Q: What does r2SCAN+SOC give for In replacing Ga (In_Ga) (site 1 of 4) in Ga2AlNP2 [Cm] (1 out of 12)?
A: The substitution energy is 0.21 eV.

Q: What does LDA give for a (11-20) slab of Ni-Ag-Cu compound NiAgCu2 [R-3m] (7.9 Å thick film) (remark: doubtful: it includes the strain energy of another functional's geometry)?
A: The surface energy is 2.08 J/m².

Q: What does PBEsol give for a neutral O vacancy (next to 1 Sc and 1 Ti) in Ba3ScTi2O9 [P-3m1] (30-atom cell)?
A: The density of states within about 0.4 eV of the Fermi level is 0.000 states/eV per atom and the largest spin moment on one atom is 0.000 μB.

Q: What does LDA+U give for Gd replacing Ti (Gd_Ti) in L12 TiPt3 (1 out of 8)?
A: The density of states within about 0.4 eV of the Fermi level is 0.564 states/eV per atom, the spin polarisation near the Fermi level is 0.24 %, the net spin moment of the cell is 7.014 μB and the largest spin moment on one atom is 6.889 μB.